Computed values

Task: estimate the HSE06 hybrid DFT result for LaSc5O9 in Cm.
Answer: average bond length from Sc to its 6 closest atoms 2.166 angstrom and average bond length from La to its 6 closest atoms 2.393 angstrom

Q: What does r2SCAN meta-GGA give for ScAlNb2O8 in P2?
A: The average bond length from Sc to its 6 closest atoms is 2.096 angstrom and the average bond length from Al to its 6 closest atoms is 1.943 angstrom.

Task: estimate the r2SCAN meta-GGA result for LuScS2O6ClF in Pm.
Answer: average bond length from Sc to its 6 closest atoms 2.235 angstrom and average bond length from Lu to its 6 closest atoms 2.224 angstrom

Q: What does r2SCAN meta-GGA give for Sc2GaZr3N6 in C2/m?
A: The average bond length from Sc to its 6 closest atoms is 2.278 angstrom and the average bond length from Ga to its 6 closest atoms is 2.219 angstrom.